Formula & System & Theory & Remark & avg. ICOHP (Ir–Ir back bonds, intact), before modification, surface Ir binding 1 added S [eV] & ICOHP_avg,after of retained Ir–Ir back bonds for surface Ir coordinated by 1 added S [eV] \\
\hline
S adsorbed on clean Ir(111), coverage 7.9 nm⁻² & periodic surface cell, 0.76 nm² in area & r2SCAN+rVV10 & from a provisional projection & -1.53 & -1.42 \\